DFT results

* monoclinic ZrO2 in P21/c, N on O's site next to Ti on Zr's site, charge 0, spin 1/2, on the O site with 3 Zr at a mean 2.09 Å, about C1 symmetry, nucleus: Zr with 6 O at 2.05 to 2.25 Å and 1 N at 2.18 Å, 2.18 Å from the atom with the most spin: r²SCAN on HSE06 geometries (remark: not checked against measurements; this charge is never the stable one) ⁹¹Zr quadrupole coupling constant C<sub>Q</sub> -26.1 MHz
* ordered Hf<sub>0.5</sub>Zr<sub>0.5</sub>O<sub>2</sub> in Pc, Hf-site Al next to O-site F (Al<sub>Hf</sub>–F<sub>O</sub>), polar orthorhombic phase, Hf and Zr in alternate (001) planes, charge -1, spin 1/2, on the O site with 2 Hf and 1 Zr at a mean 2.11 Å, about C1 symmetry, nucleus: Zr with 6 O at 2.05 to 2.25 Å and 1 F at 2.56 Å, with the most spin: r²SCAN on HSE06 geometries (remark: not checked against measurements) ⁹¹Zr quadrupole coupling constant C<sub>Q</sub> -55.9 MHz